First-principles data

| Compound | Space group | Method | Volume per atom [Å³/atom] |
|---|---|---|---|
| BiIn₂SbTe₄ | P2/m | r2SCAN+rVV10 | 32 |
| Ca₂GeSe₃ | Immm | r2SCAN+rVV10 | 25 |